Simulation summary

[DFT (r2SCAN)] Fe2UO6 in P21/c: density = 6.36 g cm⁻³, energy relative to the most stable decomposition products = 42 meV/atom, atomization energy per atom = 5.87 eV per atom
[DFT (r2SCAN)] Fe3Na5O8 in P4_32_12, no. 96: density = 3.99 g cm⁻³, atomization energy per atom = 4.30 eV per atom
[r²SCAN+U] MnRu2O4 in I41md: density = 6.80 g cm⁻³
[DFT (r2SCAN)] SrSiF6 (strontium hexafluorosilicate) in R-3, no. 148: density = 4.10 g cm⁻³, energy relative to the most stable decomposition products = -106 meV/atom, atomization energy per atom = 5.28 eV per atom
[DFT (PBE)] Hf7Mg2Os3Rh6 in P-3m1, no. 164: density = 13.50 g cm⁻³, density of states at the Fermi level = 0.49 per eV per atom
[DFT (r2SCAN)] H5As3O10 (triarsenic acid) in P1, no. 1: density = 3.11 g cm⁻³, atomization energy per atom = 3.84 eV per atom
[r²SCAN+rVV10] Cd3Cl10P12Si13 in P-3, no. 147: density = 2.78 g cm⁻³, energy relative to the most stable decomposition products = 23 meV/atom, atomization energy per atom = 3.84 eV per atom
[DFT (r2SCAN)] Be2GdIr2 in I4/mmm, no. 139: density = 12.29 g cm⁻³, energy relative to the most stable decomposition products = 43 meV/atom, atomization energy per atom = 5.76 eV per atom, density of states at the Fermi level = 0.33 per eV per atom
[DFT (PBE)] Cs3BiTe3 in Cmc21: density = 4.09 g cm⁻³, energy relative to the most stable decomposition products = 63 meV/atom, atomization energy per atom = 2.48 eV per atom
[r²SCAN+rVV10] Fe3GeTe2 in P63/mmc: density = 7.05 g cm⁻³, energy relative to the most stable decomposition products = 18 meV/atom, atomization energy per atom = 4.05 eV per atom, density of states at the Fermi level = 0.38 per eV per atom; vs experiment: density = 7.3 g/cm³ (hexagonal, calculated from X-ray cell)
[DFT (r2SCAN)] C3Co2LiLu3 in Cccm, no. 66: density = 8.68 g cm⁻³, energy relative to the most stable decomposition products = 90 meV/atom, atomization energy per atom = 5.49 eV per atom, density of states at the Fermi level = 0.35 per eV per atom
[DFT (PBE)] corundum-type vanadium sesquioxide in R-3c, no. 167: density = 5.07 g cm⁻³, energy relative to the most stable decomposition products = -25 meV/atom, atomization energy per atom = 6.30 eV per atom, density of states at the Fermi level = 0.69 per eV per atom; vs experiment: density = 4.87 g/cm³ (293 K), cohesive energy = 6.21 eV per atom (heats of formation)